[vdW-DF2] cubic Co₇Ti (Fm3̄m, No. 225), biaxially strained by -2.25% in the (001) plane: magnetic moment per atom = 0.87 μ_B/atom
[PBEsol+SOC] L12 GaFe₃, -1.5% uniaxial strain parallel to [111]: magnetic moment per atom = 1.70 μ_B/atom
[r²SCAN] tetragonal Ni₅Pd₂Fe (I4/mmm, No. 139), under 1.5 GPa pressure: magnetic moment per atom = 0.88 μ_B/atom
[GGA-PBEsol] RuF2Cl2 (Cmmm) (remark: not the ground state): magnetic moment per atom = 0.40 μ_B/atom
[GGA-PBEsol] zinc-blende manganese monotelluride: magnetic moment per atom = 2.43 μ_B/atom
[GGA-PBEsol] Fe2AsCl (R3m): magnetic moment per atom = 0.98 μ_B/atom
[r²SCAN] hexagonal Mn₂NiCo (P6̄m2, No. 187), in the unit cell of CoNiPt₂ (remark: doubtful: two programs disagree under PBEsol): magnetic moment per atom = 2.53 μ_B/atom
[HSE] tetragonal CoFe₂LuC (P4/mmm, No. 123), in the unit cell of ScFe₂CoC (remark: doubtful: a control may not isolate what it is meant to, or may not be quite as described): magnetic moment per atom = 1.23 μ_B/atom
[MS2] trigonal Co₃Fe₂Ge (P3̄m1, No. 164): magnetic moment per atom = 1.77 μ_B/atom
[MS1] tetragonal Al₃CuCo₄ (P4mm, No. 99): magnetic moment per atom = 0.68 μ_B/atom
[r²SCAN] Pt7Ni (Fm-3m), -1% uniaxial strain along [111]: magnetic moment per atom = 0.41 μ_B/atom
[mTASK] triclinic C₇H₇Cl₂CuN₇ (P1̄, No. 2), under 1.5 GPa pressure: magnetic moment per atom = 0.04 μ_B/atom